First-principles data

compound  symmetry  case  theory  result
TiV2Ir  P42/mmc  -  LAK  formation energy -0.61 eV/atom
Cs2RbTlCl4  No. 139  -2% uniaxial strain along [001]  DFT (PBEsol)  lowest optical phonon at the zone centre (negative if imaginary) -56.44 cm⁻¹